1. chalcopyrite AgInS2 (space group I-42d), point defect Zr_In, site fraction 1/8: PBEsol (remark: doubtful) total spin moment per cell 0.186 μ_B, largest local spin magnetic moment μ_spin 0.067 μ_B
2. Nb2CSi (11-20) surface (space group P6_3/mmc), d_slab = 4.8 Å: rev-vdW-DF2 (remark: doubtful: it includes the strain energy of another functional's geometry) surface formation energy 2.64 J/m²
3. SeS (space group P2_12_12_1): HSE06+D3(BJ) theoretical widest DOS gap near the Fermi level EF 2.091 eV, theoretical energy separation between the highest filled and lowest empty states 2.091 eV
4. InGa4P4Sb (space group Imm2): WC (remark: doubtful: it includes the strain energy of another functional's geometry) E_f -0.26 eV per atom
5. Y5NiSe4 (space group I4/m), (001) surface, 11.4 Å film: r2SCAN (remark: doubtful: the average over energy may be far from the value at the Fermi level itself, and can even change the other way) average DOS within approximately ±0.2 eV of the Fermi level 0.707 states/eV per atom
6. Ti3TaRu3Co (space group P4mm), neutral point defect Va_Ti (site 1 of 3), supercell size: 32 atoms: PBEsol average DOS within approximately ±0.4 eV of the Fermi level 0.610 states/eV per atom, spin polarization near EF 12.42 %, total spin moment per cell 3.293 μ_B, largest local spin magnetic moment μ_spin 0.768 μ_B
7. TiAl3N4 (100) surface (space group I4/mmm), d_slab = 4.1 Å: HSE03 theoretical energy gap 0.00 eV
8. CsRbBr2F2 (space group Cmcm): LDA electron effective mass 1.04 m0
9. Hf2Co2Au (101) surface (space group P4/mbm), d_slab = 10.2 Å: HISS (remark: doubtful: it includes the strain energy of another functional's geometry) surface formation energy 2.32 J/m²
10. MgZn2WN4 (space group I-42m): PBEsol atomic volume 12.3 Å3/atom
11. FeRh2In (110) surface (space group Fm-3m), d_slab = 6.5 Å: r2SCAN vacuum work function 4.55 eV
12. VAu6Cu (space group Pmmm), point defect Pt_Cu, site fraction 1/4: r2SCAN (remark: doubtful: the cells may be in different spin or electronic states, so their differences needn't come from the stated change) average DOS within approximately ±0.4 eV of the Fermi level 0.564 states/eV per atom
13. CdZn4O5 (space group I-4m2), point defect Cu_Cd, site fraction 1/5: PBEsol total spin moment per cell 1.074 μ_B, largest local spin magnetic moment μ_spin 0.560 μ_B
14. MgCdZn2O4 (space group I-42m), neutral point defect Va_Cd, supercell size: 32 atoms: GW (G₀W₀@r2SCAN) (remark: doubtful: the cell, or its vacuum, may be too small for this result) theoretical widest DOS gap near the Fermi level EF 2.262 eV, theoretical energy separation between the highest filled and lowest empty states 2.262 eV
15. Cu2InGaO4 (space group P-3m1), point defect Ge_Ga, site fraction 1/4: PBEsol substitution energy E_sub 1.62 eV
16. YNi2Cu4, (101)-oriented film, thickness ≈ 8 Å, indices referred to the ordered cell, Au substituted for the outermost Cu: MS-PBEl vacuum work function 4.83 eV
17. RbAlSbH (space group R3m): r2SCAN atomic volume 27.6 Å3/atom
18. Sc6IrSb2 (10-10) surface (space group P-62m), d_slab = 13.2 Å: r2SCAN+SOC average DOS within approximately ±0.2 eV of the Fermi level 1.077 states/eV per atom
19. Ta2SnTe6 (space group C2/m): rSCAN average DOS within approximately ±0.4 eV of the Fermi level 0.453 states/eV per atom
20. BiSb3S2Se2Te2 (space group Pm): HSE06+D3 excess enthalpy over a mechanical mixture of Pm Sb2SSeTe and Pm Bi2SSeTe 4.709 meV/atom
21. Ir2Ni (space group Pnma), neutral Ir vacancy (site 1 of 2), 24-atom cell: HSE06 average DOS within approximately ±0.4 eV of the Fermi level 0.877 states/eV per atom
22. WMoS2Te2 (space group R3m), point defect N_S (next to 3 Mo), site fraction 1/8: rVV10 (remark: doubtful) substitution energy E_sub 1.74 eV
23. Ca3Zn4 (space group C2/m): PBEsol average DOS within approximately ±0.4 eV of the Fermi level 0.681 states/eV per atom
24. CaScSe2 (100) surface (space group P4/nmm), d_slab = 6.0 Å: PBEsol average DOS within approximately ±0.2 eV of the Fermi level 0.559 states/eV per atom